Computed values

amorphous Ga-Zn mixed oxide with a molar Ga-to-Zn ratio of 1:5, O atom (of a hydroxyl; neighbours Zn at 2.01 Å (which has 4 O), Zn at 2.04 Å (4 O), Zn at 2.24 Å (5 O); H at 0.987 Å; 0.99 Å from the defect) at interstitial H (charge -1; as a hydroxyl; nearest metals Zn at 2.3 Å, Zn at 2.3 Å, Ga at 2.4 Å, Zn at 2.4 Å and Zn at 2.6 Å) by HSE06 on r2SCAN geometries (remark: such values missed their lab check; a learned potential made the glass; it may ionize in a larger cell; metals trap two of the electrons, and in HSE06 such forms are almost never as stable as charge +1) => C_Q(¹⁷O) -4.57 MHz, η_Q 0.85
Si0.5Ge0.5(100)(2×1) surface with one chlorine atom bonded to each end of every dimer, surface Si atom (bonded to Cl, Si and Ge, and to 2 F of the adsorbate; 1.7 Å below the adsorbate-free surface's top heavy atom) beside reacted XeF2 (split into Xe (with no bond to the surface), F (on Ge and Si) and F (on Si)), coverage 0.82 per nm² by r2SCAN ΔSCF on r2SCAN+rVV10 geometries (remark: its lab check passed, but had no case like this; one random arrangement of the alloy; other products may be lower) => Si 2p3/2 BE (vs. E_vac of the adsorbate-free surface, one-point calibration to experiment) 107.68 eV, Si 2p3/2 binding energy shift relative to the substrate peak 2.37 eV, initial-state Si 2p3/2 chemical shift referenced to the substrate signal 1.64 eV, screening component of the substrate-referenced silicon 2p3/2 binding-energy shift 0.73 eV
4H-SiC, Mg-for-Si substitution next to a P-for-C substitution, on the quasi-cubic site of C and the quasi-cubic site of Si, net spin 3 μB at charge +2 and 2 μB at charge +1 by DFT-r2SCAN (remark: the spin is unsure; one charge would lose its carrier to a band; such values missed their lab check) => energy released on relaxing charge state +2 from the equilibrium geometry of charge state +1 to its own 0.24 eV, S_HR in charge state +2, from the geometry of charge state +1 4.0, ħΩ (charge +2, +2/+1 configuration coordinate) 48 meV, energy released on relaxing charge state +1 from the equilibrium geometry of charge state +2 to its own 0.25 eV, S_HR in charge state +1, from the geometry of charge state +2 3.9, ħΩ (charge +1, +2/+1 configuration coordinate) 51 meV
pristine AlN(10-10), ordered monolayer of the phosphonic acid C12H27O3P (R-PO(OH)2 → RPO3H* + H*, R = dodecyl, H* on a surface anion), 2.59 molecules per nm², 2 per cell by BEEF-vdW on rev-vdW-DF2 geometries (remark: this kind of calculation missed its lab check; such changes were mostly too negative; protons moved, so the layer isn't quite the equation's product) => change in work function after coating, taken as the vacuum-level step with band bending neglected 1.28 eV
reaction Si3H8* → SiH3SiH2* + SiH3* on Si-terminated IrSi(011) (axes b < a < c) precovered with 4.4 PF3 per nm², 1.57 nm² cell by harmonic transition-state theory on rev-vdW-DF2 (remark: this method missed its lab check on clean surfaces' barriers; further bonds break past the saddle) => log10(k_f/s⁻¹) at 200 °C -8.2, log10(k_f/s⁻¹) at 300 °C -5.0, log10(k_f/s⁻¹) at 400 °C -2.8, common logarithm of the reaction probability per surface collision from the gas phase at 300 °C, layer blocking not included -18.6
amorphous Ga2O3, O atom (bonded to 3 Ga; 3.46 Å from the defect) at interstitial H (charge +1; as a hydroxyl; nearest metals Ga at 2.4 Å, Ga at 2.5 Å, Ga at 3.0 Å, Ga at 3.1 Å and Ga at 3.2 Å) by HSE06 on r2SCAN geometries (remark: such values missed their lab check; a learned potential made the glass) => C_Q(¹⁷O) 5.18 MHz
HfSiO4 (space group I41/amd), N on O's site next to a vacancy of O, charge +3, atom: O with 1 N at 1.57 Å, 1 Si at 1.72 Å and 1 Hf at 2.16 Å, 1.6 Å from the defect by DFT-r2SCAN => ground-state Bader charge of O -1.09 e, Δq_Bader(O) relative to the pristine bulk 0.39 e
(10-11) surface of hexagonal (P-3m1) La2O3, with water at a chemical potential of -1.5 eV from a free molecule's energy at 0 K, lowest termination found by r2SCAN+rVV10 (remark: this method missed its lab check) => excess surface energy 1.01 J/m2
N_O point defect close to the interface of amorphous HfO2 on amorphous InGaZn4O7, 2.8 Å into the amorphous HfO2 from interface 2, at a site bonded to 3 Hf + 1 Zn by DFT-HSE06 (remark: one site in one model; includes a wider rearrangement of the stack; not converged with the cell's size; this method missed its lab check; includes rebonding) => ΔQ (+1/-1) 12.6 amu^½ Å
HCOOH* dissociation into CHOH* + O* on the Ir(211) surface at an acac coverage of 1.6 nm⁻², 1.82 nm² cell, acac: acetylacetonate by optB88-vdW//rev-vdW-DF2 (remark: not checked against measurements; the layer rearranges into a lower form than its reference; the layer has a lower arrangement that the search missed; the search may have missed a lower arrangement of the layer) => energy of reaction with all species adsorbed separately -0.61 eV
one H atom on free-standing monolayer h-BN with a four-atom hole (one B and its three neighbours) by transition-state theory on r2SCAN+rVV10 (remark: not checked against measurements; bonds of the sheet break open; only between two bound sites, not for getting free; leaving the opening costs more; rough, by a factor of ten or more; no tunnelling) => decadic logarithm of the rate coefficient in s⁻¹ for surmounting the through-sheet barrier from the landing site at 25 °C 9.9, lg A for crossing the sheet from the landing state, 25 °C, A in s⁻¹ 13.8, decadic logarithm of the rate coefficient in s⁻¹ for surmounting the through-sheet barrier from the landing site at 400 °C 11.7, lg A for crossing the sheet from the landing state, 400 °C, A in s⁻¹ 13.4
bare amorphous Al2O3, recoil ejection of O from the surface, kick along the outward normal to the O atom, which has 2 O-Al bonds to the surface and is outermost, 1.11 nm² cell at 0 K, one trajectory after a recoil of 11.21 eV by r2SCAN molecular dynamics (remark: a learned potential made the glass) => instantaneous restoring force experienced by O at time 56.4 fs 0.63 eV/Å, instantaneous restoring force experienced by O at time 71.29 fs 0.37 eV/Å, instantaneous restoring force experienced by O at time 89.53 fs 0.20 eV/Å
monoclinic HfO2 (space group P21/c), C on O's site next to S on O's site, charge -1, spin 1/2, on the O site with 4 Hf at a mean 2.20 Å and the O site with 3 Hf at a mean 2.08 Å, about C1 symmetry, nucleus: Hf with 6 O at 2.08 to 2.31 Å and 1 C at 2.17 Å, 2.17 Å from the atom with the most spin by DD-PBE0 on HSE06 geometries (remark: this charge is never the stable one; the isotropic part lacks core polarization) => isotropic hyperfine coupling constant of ¹⁷⁷Hf 186 MHz, dipolar ¹⁷⁷Hf hyperfine coupling constant T (A∥ = a_iso + 2T) 14.3 MHz
HfN (space group #225), freestanding 2.99-nm-thick (111)-oriented thin film, 23 atomic layers, both faces Hf-terminated, 300 K, current along [1-21] by PBEsol on rescaled r2SCAN geometries (remark: not checked against measurements; a slightly lower magnetic state may exist) => ballistic conductance normalised to width 29.1 G₀/nm, ballistic conductance per unit cross-sectional area 0.756 ×10¹⁵ S/m², conductance per unit cross section relative to bulk in the ballistic limit 0.644, ratio of electrical conductivity to that of the bulk for a common constant relaxation time 0.352
single Ga interstitial in low-density amorphous SiO2, charge +1, mean over cells' lowest sites by DFT-r2SCAN (remark: this method missed its lab check; the glass is a bond-switching model) => first-neighbour distance of the Ga atom 2.44 Å
amorphous InGaZnO4 (cooled at 3 K/ps), Zn atom (bonded to 4 O; to 5 O without the defect; 2.33 Å from the defect) at an O vacancy (charge 0; the missing O was bonded to 2 In and 2 Zn; nearest metals In at 1.9 Å, In at 1.9 Å, Zn at 2.2 Å, Zn at 2.3 Å and Ga at 3.4 Å) by DFT-r2SCAN (remark: not checked against measurements; a learned potential made the glass; with the core hole its sign may differ) => initial-state Zn 1s core-level shift (CLS) from the mean Zn binding energy in the defect-free film 0.17 eV, initial-state ΔBE(Zn 1s) vs. the same atom without the defect 0.62 eV